DFT results

HSE06 + SOC run on hexagonal ZrS2 [P6_3mc], conduction-band electrons finished: Seebeck coefficient at 600 K (doping 1e+18 per cm³) = -738 μV/K, Seebeck coefficient at 600 K (doping 1e+19 per cm³) = -539 μV/K, Seebeck coefficient at 600 K (doping 1e+20 per cm³) = -342 μV/K, Seebeck coefficient at 600 K (doping 1e+21 per cm³) = -151 μV/K
DFT (r2SCAN) run on rhombohedral Sr2LaIrO6 [R-3] finished: percent change of axes for 1 percent of volume (a) = 0.26, percent change of axes for 1 percent of volume (c) = 0.47
HSE06 + SOC run on monoclinic Te3Se4 [C2/m], conduction-band electrons finished: Seebeck coefficient at 600 K (doping 1e+18 per cm³) = 3 μV/K, Seebeck coefficient at 600 K (doping 1e+19 per cm³) = 3 μV/K, Seebeck coefficient at 600 K (doping 1e+20 per cm³) = 4 μV/K, Seebeck coefficient at 600 K (doping 1e+21 per cm³) = 17 μV/K
r2SCAN+U run on Sr3Cr2Ge3O12 garnet finished: volume = 12.4 Å³/atom